| Compound | Symmetry | Theory | Result |
|---|---|---|---|
| orthorhombic TmCoSn | Pnma | r2SCAN | electronic density of states at the Fermi level N(E_F) 0.54 per eV per atom |
| monoclinic ScUSe4 | P2/m | r2SCAN+rVV10 | effective mass of holes at 20° to the ab-plane normal 0.67 m_e; m_h* along b 1.2 m_e; hole band mass in a direction inclined at 20° to [100] 3.2 m_e |
| HfNbSn | I4mm | r2SCAN | imaginary dielectric function ε_2 (interband only) at 3 eV 20; imaginary dielectric function ε_2 (interband only) at 5 eV 11 |
| orthorhombic Pd2Pt5Bi | Pbam | r2SCAN | product of resistivity and electron mean free path along the least favourable axis 14.4 ×10⁻¹⁶ Ω m² |
| C12H26Cl2N6O12Pd | P-1 | r2SCAN+rVV10 | electron DOS effective mass 13 m_e; conduction-band effective DOS at 300 K 1.2e+21 cm⁻³; E_CB2 − E_CB1 0.04 eV; effective mass (holes) 34 m_e; density of states effective mass of holes 17 m_e; effective valence band density of states (300 K) 1.8e+21 cm⁻³ |
| monoclinic Sr3CuAg3 | C2/m | r2SCAN | copper electric field gradient (V_zz) 3.83 ×10²¹ V/m²; copper electric field gradient (EFG) asymmetry parameter 0.07; Cu NQCC (absolute value) 20.4 MHz; highest NQR transition frequency for Cu 10.2 MHz |
| monoclinic Rb2Sm2US6 | C2/m | r2SCAN+rVV10 | mean Bader basin volume V_Bader of Rb 28.7 Å3; mean Bader basin volume V_Bader of Sm 17.9 Å3; mean Bader basin volume V_Bader of U 19.7 Å3; mean Bader basin volume V_Bader of S 34.2 Å3 |
| rhombohedral LaNiCu2 | R3m | r2SCAN | product of resistivity and electron mean free path along the least favourable axis 28.4 ×10⁻¹⁶ Ω m² |